DFT results

compound; space group; theory; remark; energy of mixing from TiPt3 and ZrPt3 in the Pm-3m structure [meV/atom]
trigonal ZrTi2Pt9 intermetallic; P-3m1, trigonal; OFR2; doubtful: it includes the strain energy of another functional's geometry; 9.453